First-principles data

Ti<sub>3</sub>Pt<sub>2</sub>Zn (Pmma, No. 51), Zr substitutional on Ti (next to 4 Pt, 4 Ti and 4 Zn), 1 in every 12 substituted
functional: DFT (PBEsol)
DOS near E<sub>F</sub> (about ±0.4 eV): 0.963 states/eV per atom

VOF<sub>2</sub> (vanadium(IV) oxyfluoride) (Pnn2, No. 34), Cl substitutional on O, 1 in every 8 substituted
functional: r²SCAN+D3(BJ)-ATM
remark: doubtful: the result may have an error that comes from the set-up or the analysis
calculated width of the largest electronic gap close to E<sub>F</sub>: 0.724 eV

Rb<sub>2</sub>RuI<sub>6</sub> (Fm-3m, No. 225), (111) face, thickness t = 6.4 Å
functional: PBEsol+SOC
net spin moment: 0.2 μ_B/atom

Mo<sub>3</sub>Cr (P4/mmm, No. 123), W substitutional on Mo (14-fold site), 1 in every 24 substituted
functional: r2SCAN meta-GGA
DOS near E<sub>F</sub> (about ±0.4 eV): 0.644 states/eV per atom

InAl<sub>7</sub>PAs<sub>7</sub> (Cm, No. 8), neutral P-on-As antisite (site 4 of 5), pure-element reservoirs, 32-atom supercell
functional: WC
remark: doubtful: it includes the strain energy of another functional's geometry
defect formation enthalpy ΔH<sub>f</sub>: -0.2 eV

Pd7Al (Fm-3m), neutral Pd vacancy (next to 2 Al and 10 Pd), 32-atom cell
functional: r2SCAN meta-GGA
DOS near E<sub>F</sub> (about ±0.4 eV): 1.077 states/eV per atom

PtAl<sub>4</sub>Si (P4/mmm, No. 123), neutral vacant Pt site, pure-element reservoirs, 24-atom supercell
functional: r2SCAN meta-GGA
defect formation enthalpy ΔH<sub>f</sub>: 5.2 eV

La<sub>2</sub>ScPd<sub>4</sub>Sb<sub>3</sub> (C222, No. 21), Sr substitutional on La, 1 in every 6 substituted
functional: PET-MAD-S 1.6 (machine-learned potential)
ΔE<sub>sub</sub>: 0.5 eV

Ni8N (Fm-3m)
functional: MACE-MPA-0 (machine-learned potential)
formation energy from the elements: 0.0 eV atom⁻¹

Cd<sub>2</sub>Hg<sub>2</sub>STe<sub>3</sub> (Cm, No. 8), As substitutional on Te (site 1 of 3), 8.33% As doping
functional: PBEsol+D3
calculated energy gap between occupied and unoccupied states: 0.000 eV

InGaB<sub>3</sub>Sb<sub>5</sub> (Cm, No. 8)
functional: r²SCAN-L
DOS near E<sub>F</sub> (about ±0.4 eV): 0.084 states/eV per atom

Ta<sub>7</sub>NbN<sub>4</sub> (P3m1, No. 156), neutral vacant Nb site, supercell of 48 atoms
functional: DFT (PBEsol)
DOS near E<sub>F</sub> (about ±0.4 eV): 0.414 states/eV per atom